DFT results

N12 predicts that F6InMoZn [P312] has a net spin moment of 0.33 μB per atom.
r2SCAN+rVV10 predicts that a neutral Ir vacancy in TaIr2Cu [I4/mmm] (32-atom cell, from the pure elements) has a formation enthalpy of 2.74 eV.
r2SCAN meta-GGA predicts that a neutral calcium monovacancy (V_{Ca}) (site 1 of 2) in As4Ca3Pd2 [C2/m] (vs. pure elements, 36 atoms/cell) (remark: doubtful) has a formation enthalpy of 3.58 eV.
rev-vdW-DF2 gives GeTe [P2_12_12_1] a computed lowest direct band-gap energy E_dir of 0.712 eV.
r2SCAN+rVV10 gives a gallium-for-aluminum substitution (Ga_{Al}) in AlBaPd2 [R-3m] (substitution level 1/8) a DOS near EF (about ±0.4 eV) of 0.430 states/eV per atom.
r2SCAN meta-GGA predicts that the (110) NbPd3Zr4 surface [P4/mmm] (12.0 Å slab) has a surface energy per unit area of 1.66 J/m2.
HSE06 hybrid DFT predicts that a (0001) film of Pt2In3 (about 11 Å thick, with Ga for the outermost In) has a computed band gap of 0.00 eV.
r2SCAN meta-GGA predicts that a tin-for-aluminum substitution (Sn_{Al}) (next to 8 Al and 4 Rh) in Al5Rh2 [P6_3/mmc] (substitution level 1/20) has a DOS near EF (about ±0.4 eV) of 0.209 states/eV per atom.
PET-OMAD-S (machine-learned potential) predicts that the (11-20) N2TeZr2 surface [P6_3/mmc] (7.3 Å slab) has a surface energy per unit area of 1.19 J/m2.
HSE06 hybrid DFT predicts that Mo substituting for W (site 4 of 4) in NbW4AlN6 [P3m1] (25% Mo) has a DOS near EF (about ±0.4 eV) of 0.478 states/eV per atom.
PBE0 gives N4NbO4Ta3 [C2] (remark: doubtful: it includes the strain energy of another functional's geometry) an excess enthalpy over a mechanical mixture of I41md TaNO and I41md NbNO of 0.084 meV per atom.
GGA-PBEsol gives a neutral oxygen monovacancy (v_{O}) (site 8 of 10) in NbO10TaV2 [P1] (vs. pure elements, 28 atoms/cell) (remark: doubtful: it relaxed to a cell whose proportions differ from the given one's by over 8%) a formation enthalpy of 2.04 eV.
r2SCAN meta-GGA predicts that a gold-for-zinc substitution (Au_{Zn}) (site 6 of 6) in HgS3SeZn3 [P3m1] (substitution level 1/18) (remark: doubtful: the moment doesn't fit the electron count, so bands are partly filled on this k-mesh) has a total spin magnetic moment of the cell of 0.619 Bohr magnetons and a largest atomic spin magnetic moment of 0.158 Bohr magnetons.
HSE12s predicts that the (11-20) BaCu2Mg surface [R-3m] (4.5 Å slab) (remark: doubtful) has a DOS near EF (about ±0.2 eV) of 0.365 states/eV per atom.
DFT-LDA predicts that AgBa2CuF12 [C2/m] (remark: doubtful: it includes the strain energy of another functional's geometry) has a formation enthalpy of -2.40 eV per atom.
rev-vdW-DF2 gives HfI6Na2 [R-3] a volume of 38.1 Å³ per atom.
HISS predicts that the (100) Cu4YZn2 surface [I4/mmm] (12.7 Å slab) has an E_vac − EF of 4.04 eV.
r2SCAN meta-GGA predicts that a nickel-for-chromium substitution (Ni_{Cr}) in Cr2InTe4 [I4_1/amd] (substitution level 1/8) has a substitution energy E_sub of 0.91 eV.
GGA-PBEsol predicts that a cadmium-for-manganese substitution (Cd_{Mn}) (site 2 of 2) in Al4CuMn3 [P4/mmm] (substitution level 1/12) has a DOS near EF (about ±0.4 eV) of 0.518 states/eV per atom, a spin polarisation of the electronic states near the Fermi level of -32.28 %, a total spin magnetic moment of the cell of 23.87 Bohr magnetons and a largest atomic spin magnetic moment of 2.353 Bohr magnetons.
r2SCAN meta-GGA gives Bi substituting for Ge (site 3 of 4) in SnGe2Se2Te [P3m1] (25% Bi) a lattice parameter a of 4.065 angstrom, a c-axis lattice parameter of 22.93 angstrom, a mean distance between the dopant and its 6 nearest neighbours of 3.237 angstrom and a lattice volume change on a per-atom basis of 2.715 %.
GGA-PBEsol predicts that a neutral arsenic-on-iridium antisite defect (As_{Ir}) (site 1 of 3) in As3CoIr4La2 [P-4m2] (vs. pure elements, 30 atoms/cell) has a formation enthalpy of 1.27 eV.
SevenNet-0 (machine-learned potential) predicts that Hf6MnPd4Ti [I4mm] (remark: not the ground state) has a formation enthalpy of -0.47 eV per atom.
HSE06 hybrid DFT predicts that the (100) MnO6Sr2Te surface [I4/m] (11.2 Å slab) (remark: not the ground state) has a largest atomic spin magnetic moment of 3.428 Bohr magnetons.
HISS predicts that a silicon-for-germanium substitution (Si_{Ge}) in GeSY [I4/mmm] (substitution level 1/10) has a DOS near EF (about ±0.4 eV) of 0.259 states/eV per atom.
HISS predicts that the (110) FePt4 surface [I4/m] (8.7 Å slab) (remark: doubtful: it includes the strain energy of another functional's geometry) has a surface energy per unit area of 2.23 J/m2.
OFR2 predicts that Ta6S11Br [P31m] (close pair) (remark: doubtful: it includes the strain energy of another functional's geometry) has a pair interaction energy (negative = attractive) of 0.134 eV.
DFT-LDA gives an arsenic-for-selenium substitution (As_{Se}) in CdHgSe2 [I-42d] (substitution level 1/16) a substitution energy E_sub of 1.41 eV.
MACE-MPA-0 (machine-learned potential) predicts that Eu2GeAs2 [Cmc21] has a volume of 25.9 Å³ per atom.
HSE06 hybrid DFT gives a neutral barium monovacancy (V_{Ba}) in BaCaLa2Rh [P4/mmm] (vs. pure elements, 30 atoms/cell) (remark: doubtful: it includes the strain energy of another functional's geometry) a formation enthalpy of 1.05 eV.
r2SCAN meta-GGA gives a europium-for-barium substitution (Eu_{Ba}) in cubic BaSi2 (substitution level 1/8) a total spin magnetic moment of the cell of 7 Bohr magnetons and a largest atomic spin magnetic moment of 6.937 Bohr magnetons.
PET-OMAD-S (machine-learned potential) predicts that Ge2Nb2Ta [P4/mbm] has a B0 of 178 GPa.
EAM (force field) predicts that AgPt [P4/nmm] has a volume of 15.8 Å³ per atom.